Simulation summary

A pair made of an oxygen vacancy and lanthanum substituting for hafnium in m-hafnium oxide (charge -2, spin 1/2, on the O site with 3 Hf at a mean 2.08 Å, about C1 symmetry, nucleus: O with 4 Hf at 2.14 to 2.23 Å, 2.2 Å from the atom with the most spin) was studied in PBEsol on HSE06 geometries, where its isotropic ¹⁷O hyperfine constant A_iso equals 0.14 MHz, its ¹⁷O axial hyperfine parameter b with A∥ = a + 2b equals -3.67 MHz, its nuclear quadrupole coupling constant of ¹⁷O equals 0.28 MHz and its spin density integrated over the atom's Voronoi cell equals 0.048 electrons. Germanium substituting for silicon in α-quartz silica (charge -1, spin 1/2, about C1 symmetry, nucleus: O with 2 Si at 1.60 to 1.63 Å, 3.29 Å from the atom with the most spin) was studied in DD-PBE0 on HSE06 geometries (remark: a lower, rearranged state exists), where its isotropic ¹⁷O hyperfine constant A_iso equals -13.8 MHz, its ¹⁷O axial hyperfine parameter b with A∥ = a + 2b equals -1.20 MHz, its nuclear quadrupole coupling constant of ¹⁷O equals -5.77 MHz and its spin density integrated over the atom's Voronoi cell equals 0.025 electrons. A pair made of an oxygen vacancy and magnesium substituting for aluminum in alpha-alumina in R-3c (charge 0, spin 1/2, about C1 symmetry, nucleus: O with 4 Al at 1.85 to 2.00 Å, 1.96 Å from the atom with the most spin) was studied in DFT-HSE06, where its isotropic ¹⁷O hyperfine constant A_iso equals -36.5 MHz, its ¹⁷O axial hyperfine parameter b with A∥ = a + 2b equals -5.63 MHz, its nuclear quadrupole coupling constant of ¹⁷O equals 2.81 MHz, its asymmetry parameter η equals 0.64, its spin density integrated over the atom's Voronoi cell equals 0.038 electrons and its atomic s spin population ρ_s (PAW sphere) equals 0.004 electrons.